DFT results

Rb3K2LiBi2 [#166] | DFT (PBEsol) (remark: doubtful: the gap is so narrow that the bands may be inverted) | mean electron effective mass 0.07 m_e
RbCaBrI2 [#11] | DFT (LDA) | mean electron effective mass 0.33 m_e
Tl2O6BrCl [#160] | hybrid DFT (HSE06) | mean electron effective mass 0.96 m_e
YLu3Sc4In2N10 [C2] | DFT (PBEsol) (remark: doubtful) | mean electron effective mass 0.31 m_e
Al2NP [#26] | DFT (PBEsol) | mean electron effective mass 0.24 m_e
AsSBr [P21/m] | r2SCAN+D3(BJ)-ATM (remark: doubtful) | mean electron effective mass 0.39 m_e
Li4CuNBr2 [#71] | WC | mean electron effective mass 0.37 m_e
ordered As2S1.5Te1.5 [#8], nanosheet, 1-layer | rev-vdW-DF2 (remark: doubtful) | mean electron effective mass 0.31 m_e